{"formula": "α-rhombohedral B", "case": "under uniaxial strain of -1.6% in the [11-20] direction", "measured": "unstrained B (β-rhombohedral, R-3m): electron mass 4.5 m_e", "xc": "HSE03", "remark": "doubtful", "electron effective mass [m0]": 0.61}